Computed values

1. tetragonal CuAl2(110) covered by cubic Ta(110): r2SCAN+rVV10 work of separation 3.82 J/m2, closest atomic contact across the interface 2.67 angstrom, junction contact potential 0.539 eV
2. Fm-3m SrF2(110) on Pm-3m CsPbCl3(110): r2SCAN+rVV10 work of separation 0.409 J/m2, closest atomic contact across the interface 2.67 angstrom, dipole-induced potential shift at the interface -1.47 eV
3. cubic SrS(100) covered by tetragonal TiSb2(101): r2SCAN+rVV10 (remark: this method failed a lab check: work of separation) work of separation 0.605 J/m2
4. hexagonal MoS2(0001) covered by rhombohedral LaAlO3(0001): r2SCAN+rVV10 work of separation 0.367 J/m2, closest atomic contact across the interface 2.94 angstrom, dipole-induced potential shift at the interface -0.110 eV
5. I41/a ZrGeO4(001) on Pbam Pb3O4(100): r2SCAN+rVV10 work of separation 0.791 J/m2, closest atomic contact across the interface 2.09 angstrom, dipole-induced potential shift at the interface 0.957 eV
6. cubic PdGa(100) covered by tetragonal RuO2(110): r2SCAN+rVV10 work of separation 1.56 J/m2, closest atomic contact across the interface 1.89 angstrom, junction contact potential 0.927 eV
7. cubic CdSe(110) covered by monoclinic MoTe2(001), fit 2: r2SCAN+rVV10 (remark: this method failed a lab check: work of separation) work of separation 0.279 J/m2
8. orthorhombic SrV2O6(001) covered by cubic SrF2(110): r2SCAN+rVV10 work of separation 0.562 J/m2, closest atomic contact across the interface 2.43 angstrom, dipole-induced potential shift at the interface -1.31 eV
9. monoclinic Cu2SnS3(010) covered by cubic YRh2(110): r2SCAN+rVV10 (remark: this method failed a lab check: work of separation) work of separation 2.68 J/m2
10. SiC(110) (F-43m) covered by cubic NaI(100): r2SCAN+rVV10 work of separation 0.660 J/m2, closest atomic contact across the interface 2.53 angstrom, dipole-induced potential shift at the interface -1.50 eV
11. trigonal Sm2O2S(0001) covered by trigonal MgBr2(0001): r2SCAN+rVV10 work of separation 0.344 J/m2, closest atomic contact across the interface 3.30 angstrom, dipole-induced potential shift at the interface -0.632 eV
12. hexagonal WS2(0001) covered by orthorhombic PbO(100): r2SCAN+rVV10 work of separation 0.342 J/m2, closest atomic contact across the interface 3.57 angstrom, dipole-induced potential shift at the interface -0.230 eV
13. cubic Mg2Sn(110) covered by tetragonal MgF2(110), fit 2: r2SCAN+rVV10 work of separation 0.856 J/m2, closest atomic contact across the interface 2.20 angstrom, dipole-induced potential shift at the interface -0.528 eV
14. cubic NaBr(100) covered by cubic TaC(100): r2SCAN+rVV10 (remark: this method failed a lab check: work of separation) work of separation 0.378 J/m2
15. cubic LaAlO3(100) covered by cubic CaO(100): r2SCAN+rVV10 work of separation 1.23 J/m2, closest atomic contact across the interface 1.87 angstrom, dipole-induced potential shift at the interface -1.31 eV
16. P42/mnm RuO2(100) on Pnma NiGe(101), fit 3: r2SCAN+rVV10 work of separation 2.15 J/m2, closest atomic contact across the interface 1.76 angstrom, junction contact potential 1.05 eV
17. tetragonal CaGeN2(001) covered by cubic Cu3VSe4(100): r2SCAN+rVV10 work of separation 0.887 J/m2, closest atomic contact across the interface 1.85 angstrom, dipole-induced potential shift at the interface 1.06 eV
18. cubic GaAs(110) covered by tetragonal CuInSe2(110): r2SCAN+rVV10 work of separation 1.35 J/m2, closest atomic contact across the interface 2.33 angstrom, dipole-induced potential shift at the interface 0.0986 eV
19. orthorhombic Bi2TeO6(010) covered by cubic MgSe(100): r2SCAN+rVV10 work of separation 1.37 J/m2, closest atomic contact across the interface 2.01 angstrom, dipole-induced potential shift at the interface -1.20 eV
20. hexagonal AgAlO2(10-10) covered by cubic NaBr(100): r2SCAN+rVV10 work of separation 0.347 J/m2, closest atomic contact across the interface 2.68 angstrom, dipole-induced potential shift at the interface -0.383 eV
21. Fm-3m NaBr(100) on Pm-3m RbGeI3(100): r2SCAN+rVV10 work of separation 0.196 J/m2, closest atomic contact across the interface 3.04 angstrom, dipole-induced potential shift at the interface -0.446 eV
22. rhombohedral MgTiO3(0001) covered by rhombohedral Fe2O3(0001): r2SCAN+rVV10 work of separation 2.80 J/m2, closest atomic contact across the interface 2.10 angstrom, dipole-induced potential shift at the interface 0.906 eV
23. orthorhombic SrV2O6(101) covered by cubic CaF2(110), fit 2: r2SCAN+rVV10 work of separation 0.887 J/m2, closest atomic contact across the interface 2.20 angstrom, dipole-induced potential shift at the interface -1.32 eV
24. I4/mcm Ba3SiO5(001) on P63mc CdSe(11-20): r2SCAN+rVV10 work of separation 0.823 J/m2, closest atomic contact across the interface 2.11 angstrom, dipole-induced potential shift at the interface -2.33 eV
25. tetragonal Cu2CdSnS4(001) covered by tetragonal ZrO2(001): r2SCAN+rVV10 work of separation 0.336 J/m2, closest atomic contact across the interface 2.14 angstrom, dipole-induced potential shift at the interface -0.357 eV
26. hexagonal GaS(0001) covered by tetragonal ZnF2(100): r2SCAN+rVV10 work of separation 0.251 J/m2, closest atomic contact across the interface 3.03 angstrom, dipole-induced potential shift at the interface 0.441 eV
27. Re(0001)/S-terminated 211 MAX-type Ti2SC(0001) interface: r2SCAN+rVV10 work of separation 2.67 J/m2, Wad (capped at 2γ_metal) 2.67 J/m2, contact angle 99.7 deg, equilibrium interface separation deq 1.75 angstrom
28. cubic Ge(110) covered by orthorhombic LaInO3(100): r2SCAN+rVV10 work of separation 1.49 J/m2, closest atomic contact across the interface 1.85 angstrom, dipole-induced potential shift at the interface -0.607 eV
29. tetragonal Sr4As2O(101) covered by cubic LiF(100): r2SCAN+rVV10 work of separation 0.432 J/m2, closest atomic contact across the interface 2.55 angstrom, dipole-induced potential shift at the interface -0.144 eV
30. hexagonal MoP(10-11) covered by cubic Ta(110), fit 4: r2SCAN+rVV10 work of separation 4.85 J/m2, closest atomic contact across the interface 2.50 angstrom, junction contact potential 0.575 eV
31. cubic Mg3NF3(100) covered by tetragonal LaOCl(001): r2SCAN+rVV10 work of separation 0.568 J/m2, closest atomic contact across the interface 2.54 angstrom, dipole-induced potential shift at the interface -0.339 eV
32. hexagonal WC(10-10) covered by cubic Cu(111), fit 4: r2SCAN+rVV10 work of separation 3.68 J/m2, closest atomic contact across the interface 1.93 angstrom, junction contact potential -0.586 eV